Computed values

With r2SCAN+rVV10, we obtain for the etch step (*Ge)GeH3 + H(g) → *Ge• + GeH4(g) (H• breaking the last Ge-Ge back bond; once the site has reacted with 2 H2) on Si$_{0.5}$Ge$_{0.5}$(100)-2×1 capped with one H per dimer atom (1.22 nm^2 surface supercell) (remark: not checked against measurements; its electronic state is in doubt; one random arrangement of the alloy) a final-state energy before desorption, relative to the separated reactants of -1.66 eV and a desorption energy of the gaseous reaction product of 0.24 eV.

Calculations on the dissociation of adsorbed Al(C$_{2}$H$_{5}$)F into adsorbed Al(C$_{2}$H$_{5}$) and F on the Al/Rh-terminated RhAl(110) surface with r2SCAN+rVV10//rev-vdW-DF2 (remark: this method puts whole depositions too far uphill) yield a ΔE$_{r}$ (each adsorbed species calculated separately) of 0.74 eV.

Calculations on the reaction RuCpEt(CO)2 → C9H9O2Ru* + H* (by C-H scission; RuCpEt(CO)2 = dicarbonyl(cyclopentadienyl)(ethyl)ruthenium) at a full inhibitor layer of aniline (bound by aniline → C6H6N* + ½ H2; 1.9 per nm²) on clean Ru(0001) surface (simulation cell cross-section 1.57 nm²) with r2SCAN+rVV10 (remark: not checked against measurements) yield an adsorbed-product state energy with respect to the isolated reactants of -2.02 eV.

With RPBE//rev-vdW-DF2, we obtain for the reaction CCCC* → CCC* + C* on Al/Sc-terminated Al3Sc(111) (remark: not checked against measurements; an adsorbed atom has sunk below the surface) a ΔE$_{r}$ (each adsorbed species calculated separately) of -0.36 eV.

Calculations on the step MoCl$_{4}$* + Si* → MoCl$_{3}$* + SiCl* on the Si-terminated (112) facet of the tetragonal phase of MoSi$_{2}$ with RPBE//rev-vdW-DF2 (remark: this method puts whole depositions too far uphill; the surface itself rearranges) yield a ΔE$_{r}$ (each adsorbed species calculated separately) of -1.67 eV.

With optB88-vdW//rev-vdW-DF2, we obtain for the reaction Ti(N(CH3)2)4* → Ti(N(CH3)2)3* + N(CH3)2* on Si-terminated C49-TiSi2(021) (axes a < c < b) (remark: this method puts whole depositions too far uphill) a ΔE$_{r}$ (each adsorbed species calculated separately) of -1.07 eV.

Calculations on the reaction Ru(tmm)(CO)3 → Ru(tmm)(CO)2* + CO* (Ru(tmm)(CO)3 = tricarbonyl(trimethylenemethane)ruthenium) at a full inhibitor layer of ethanethiol (bound by EtSH → C2H5S* + ½ H2; 5.0 per nm²), less one molecule per cell, on pristine (100) surface of TiN (simulation cell cross-section 1.78 nm²) with rev-vdW-DF2//r2SCAN+rVV10 (remark: not checked against measurements) yield an adsorbed-product state energy with respect to the isolated reactants of -0.07 eV.

With optB88-vdW//rev-vdW-DF2, we obtain for MoOCl$_{4}$(ads) → MoOCl$_{3}$(ads) + Cl(ads) on Si-terminated Mo$_{3}$Si(110) (remark: this method puts whole depositions too far uphill) a ΔE$_{r}$ (each adsorbed species calculated separately) of -0.39 eV.

With rev-vdW-DF2//r2SCAN+rVV10, we obtain for the reaction CoCp2 → C10H9Co* + H* (by C-H scission; CoCp2 = bis(cyclopentadienyl)cobalt) at a full inhibitor layer of bis(dimethylamino)dimethylsilane (bound by SiMe2(NMe2)2 → SiC6H17N2* + ½ H2; 0.7 per nm²) on clean Co(0001) surface (simulation cell cross-section 1.47 nm²) (remark: not checked against measurements) an adsorbed-product state energy with respect to the isolated reactants of -1.58 eV.

Calculations on the reaction HN(CH3)2* → CH3NHCH2* + H* on Rh(111) with optB88-vdW//rev-vdW-DF2 (remark: not checked against measurements) yield a ΔE$_{r}$ (each adsorbed species calculated separately) of -0.07 eV.

Calculations on Al(acac)* → Al* + acac* on the Ir(111) surface (acac: acetylacetonate) with RPBE//rev-vdW-DF2 (remark: this method puts whole depositions too far uphill) yield a ΔE$_{r}$ (each adsorbed species calculated separately) of 2.43 eV.

With optB88-vdW//rev-vdW-DF2, we obtain for the reaction Mo(CO)* → Mo* + CO* on Mo/N-terminated β-Mo2N(001) (remark: this method puts whole depositions too far uphill) a ΔE$_{r}$ (each adsorbed species calculated separately) of 0.16 eV.

Calculations on the reaction O-[C3H9Si]* + RuCp2 → O-Ru(C5H5)* + [C3H9Si]C5H5 (RuCp2 = bis(cyclopentadienyl)ruthenium) at a full inhibitor layer of (dimethylamino)trimethylsilane (bound by SiMe3(NMe2) + H* → SiC3H9* + C2H7N; 2.8 per nm²), less one molecule per cell, on amorphous SiO2 with 4.1 OH per nm² (1.45 nm² cell) with ωB97M-V//r2SCAN+rVV10 (remark: not checked against measurements; one patch of a glass that a learned potential made; the slab has a lower form) yield an adsorbed-product state energy with respect to the isolated reactants of 2.25 eV and a reaction energy to the fully separated products, referenced to the separated reactants of 3.22 eV.

Calculations on the reaction Si3H8 → SiH(SiH3)2* + H* (opening one of the surface's Si-Si bonds) on Si(100)-(2×1), with one H on each dimer atom (1.18 nm² cell) with rev-vdW-DF2//r2SCAN+rVV10 (remark: not checked against measurements) yield an adsorbed-product state energy with respect to the isolated reactants of -0.46 eV.

With HSE06-D3(BJ)//r2SCAN+rVV10, we obtain for the reaction N-H* + MoCl5 → N-MoCl4* + HCl at a full inhibitor layer of benzotriazole (bound by benzotriazole + NH2* → C6H4N3* + NH3; 3.4 per nm²), less one molecule per cell, on amorphous Si3N4 with 4.3 NH2 and 4.3 NH per nm² (1.16 nm² cell) (remark: not checked against measurements; its edge-sharing tetrahedra may be unusually reactive; one patch of a glass that a learned potential made; the slab has a lower form) a reaction energy to the fully separated products, referenced to the separated reactants of -0.42 eV.

With r2SCAN+rVV10, we obtain for the reaction Si-C + H2O → Si-OH + H-C of one molecule with one Si-C bond in a-SiOCN (11 at.% H, Si$_{40}$O$_{40}$N$_{18}$C$_{10}$H$_{14}$ supercell) (at one 1.98 Å bond picked for a low transition state and for a low product, with the attacked Si bonded to 2 O, 1 N and 1 C, and the leaving C to 2 H and 2 Si at angles of 97°, 109° and 140° to the bond) (remark: this method missed its lab check on reaction energies; the glass is a bond-switching model) an energy of the product minus that of the free molecule plus the empty glass of -3.09 eV.

Calculations on cleavage of bromine from surface-bound SiBrI, with SiI and Br both staying adsorbed, on tetragonal WSi$_{2}$(112) terminated by silicon with r2SCAN+rVV10//rev-vdW-DF2 (remark: not checked against measurements) yield a ΔE$_{r}$ (each adsorbed species calculated separately) of -0.38 eV.

With rev-vdW-DF2//r2SCAN+rVV10, we obtain for the reaction Zr(NMe2)4 → Zr(NMe2)3* + NMe2* (Zr(NMe2)4 = tetrakis(dimethylamido)zirconium) on clean W(110) surface (simulation cell cross-section 1.13 nm²) (remark: not checked against measurements) an adsorbed-product state energy with respect to the isolated reactants of -3.81 eV.

With optB88-vdW//rev-vdW-DF2, we obtain for the dissociation of adsorbed SiClF$_{2}$ into adsorbed SiF$_{2}$ and Cl on the Co/Si-terminated CoSi$_{2}$(110) surface (remark: not checked against measurements) a ΔE$_{r}$ (each adsorbed species calculated separately) of 0.13 eV.

Calculations on the reaction Cu(dmap)2* → Cu(CH3N(CH3)CH2C(CH3)O)(dmap)* + H* on Cu(111) (dmap: 1-dimethylamino-2-propoxide) with optB88-vdW//rev-vdW-DF2 (remark: this method puts whole depositions too far uphill) yield a ΔE$_{r}$ (each adsorbed species calculated separately) of 0.21 eV.

Calculations on the reaction O-[C3H9Si]* + MoCl5 → O-MoCl4* + [C3H9Si]Cl at a full inhibitor layer of (dimethylamino)trimethylsilane (bound by SiMe3(NMe2) + H* → SiC3H9* + C2H7N; 3.0 per nm²), less one molecule per cell, on hydroxylated ($\bar{1}$11) surface of monoclinic ZrO$_{2}$, with 4.5 bridging OH groups per nm² (simulation cell cross-section 1.33 nm²) with rev-vdW-DF2//r2SCAN+rVV10 (remark: not checked against measurements; other bonds change too) yield an adsorbed-product state energy with respect to the isolated reactants of -2.54 eV and a reaction energy to the fully separated products, referenced to the separated reactants of -2.10 eV.

Calculations on the RhSi(011) surface process NH$_{3}$* + I* → NH$_{2}$* + HI* (terminating layer Si, MnP-type crystal, axis order b < a < c) with RPBE//rev-vdW-DF2 (remark: not checked against measurements) yield a ΔE$_{r}$ (each adsorbed species calculated separately) of 1.11 eV.

With RPBE//rev-vdW-DF2, we obtain for the reaction SiF3N(CH3)2* → SiF2N(CH3)2* + F* on Ni/Si-terminated NiSi(111) (remark: not checked against measurements) a ΔE$_{r}$ (each adsorbed species calculated separately) of -1.25 eV.

Calculations on the reaction OH* + EtSH → SEt* + H2O (EtSH = ethanethiol) on amorphous HfO$_{2}$ film surface with an areal OH density of 6.7/nm² (simulation cell cross-section 1.19 nm²) with optB88-vdW//r2SCAN+rVV10 (remark: not checked against measurements; one patch of a glass that a learned potential made) yield an adsorbed-product state energy with respect to the isolated reactants of -0.78 eV, a reaction energy to the fully separated products, referenced to the separated reactants of 0.11 eV, an annealed-surface reaction energy, separated reactants to separated products of 0.02 eV and a reaction energy for desorption of the gaseous product of 0.90 eV.

Calculations on the reaction Te (adatom) + Si (top layer) → Te (top layer) + Si (adatom) (an adatom's exchange into the top layer) on clean Si(001)-2×1, strained by −3.0% in its plane (2.22 nm² cell) with rev-vdW-DF2//r2SCAN+rVV10 (remark: not checked against measurements) yield a Δ$_{r}$E of 0.80 eV and a reaction energy into the product at the optimal site identified of 0.24 eV.

With RPBE//rev-vdW-DF2, we obtain for CH$_{2}$NC* dissociation into CH$_{2}$* + CN* on the nitrogen-terminated (10$\bar{1}$1) surface of ε-TaN (remark: not checked against measurements) a ΔE$_{r}$ (each adsorbed species calculated separately) of -0.82 eV.

Calculations on the loss of one Br atom from adsorbed SiH$_{2}$Br to the Mo(321) surface, leaving SiH$_{2}$* and Br* with r2SCAN+rVV10//rev-vdW-DF2 (remark: not checked against measurements) yield a ΔE$_{r}$ (each adsorbed species calculated separately) of -1.59 eV.

Calculations on the reaction Ru(Me-amd)(CO)2* → Ru(CO)2* + Me-amd* on Ru/Si-terminated CsCl-type RuSi(110) (Me-amd: N,N'-dimethylacetamidinate) with r2SCAN+rVV10//rev-vdW-DF2 (remark: this method puts whole depositions too far uphill) yield a ΔE$_{r}$ (each adsorbed species calculated separately) of 0.13 eV.

Calculations on the reaction Hf-O + HF → Hf-F + H-O of one molecule with one Hf-O bond in a-HfAl$_{2}$O$_{5}$ (3 typical bonds, averaged) with rev-vdW-DF2 on r2SCAN+rVV10 geometries (remark: the same calculation in r2SCAN+rVV10 missed its lab check on reaction energies; a learned potential made the glass; the search is unsure in glasses with a metal; many such bonds gave no path) yield an energy of the product minus that of the free molecule plus the empty glass of 0.00 eV.

Calculations on the reaction Y-O + H2O → Y-OH + H-O of one molecule with one Y-O bond in a-Y$_{2}$Si$_{2}$O$_{7}$ (at one representative 2.19 Å Y–O bond, attacked Y coordinated by 7 O, leaving O by 1 Si and 2 Y at 108° and 141° to that bond) with r2SCAN+rVV10 (remark: this method missed its lab check on reaction energies; a learned potential made the glass; other bonds change too; the search is unsure in glasses with a metal; the attacked bond doesn't fully break) yield an energy of the product minus that of the free molecule plus the empty glass of 0.20 eV.

Calculations on the reaction Si-Si + HF → Si-F + H-Si of one molecule with one Si-Si bond in H$_{12}$Si$_{108}$ model of a-Si:H with 10% H (lowest obtained in a survey of bonds of the same type) with rev-vdW-DF2 on r2SCAN+rVV10 geometries (remark: the same calculation in r2SCAN+rVV10 missed its lab check on reaction energies; a learned potential made the glass; some cells of the glass have a lower form) yield an energy of the product minus that of the free molecule plus the empty glass of -2.05 eV.

Calculations on the reaction Pt(CH2CHCH2)* + H* → Pt* + CH3CHCH2* on Si-terminated PtSi(011) (axes b < a < c) with rev-vdW-DF2 (remark: this method puts whole depositions too far uphill) yield a ΔE$_{r}$ (each adsorbed species calculated separately) of 0.38 eV.